Calculated properties

Mg on Si's site next to interstitial H in 4H-SiC (space group P63mc) (in its lowest form at each charge) was studied in DD-r2SCAN (remark: not checked against measurements), where its minimum eigenvalue of the elastic dipole tensor P(q = +1), electron chemical potential at the VBM (positive for a defect that expands the host) equals 8.4 eV, its intermediate principal component of the defect elastic dipole in charge state +1, Fermi energy at the valence-band maximum, positive for a defect that expands the host equals 15.3 eV and its largest principal value of the elastic dipole tensor in charge state +1 with the Fermi level at the VBM (positive for lattice expansion) equals 16.3 eV.
W on the Hf site adjacent to Sn on the Hf site (W_Hf–Sn_Hf) in monoclinic hafnium(IV) oxide (most stable configuration of each charge state) was studied in hybrid DFT (HSE06) (remark: the supercell may bias an open shell's anisotropy; not checked against measurements), where its minimum eigenvalue of the elastic dipole tensor P(q = +1), electron chemical potential at the VBM (positive for a defect that expands the host) equals -12.6 eV, its intermediate principal component of the defect elastic dipole in charge state +1, Fermi energy at the valence-band maximum, positive for a defect that expands the host equals -5.3 eV and its largest principal value of the elastic dipole tensor in charge state +1 with the Fermi level at the VBM (positive for lattice expansion) equals 0.4 eV.